We ran transition-state theory on ωB97M-V//r²SCAN+rVV10 on the reaction O-H* + SiH3(NSi2H6) → O-SiH2(NSi2H6)* + H2 on methylated amorphous SiO2 (a model of SiOCH), with 2.8 Si-CH3 and 1.4 OH per nm² (1.45 nm² cell, gas at 10 Pa) (remark: r2SCAN+rVV10 missed its lab check on sticking probabilities; one patch of a glass that a learned potential made; the slab may have a lower form; with estimated vibrations) and found that its log10 of the rate constant from the adsorbed state in s⁻¹ at 250 °C is -2.2.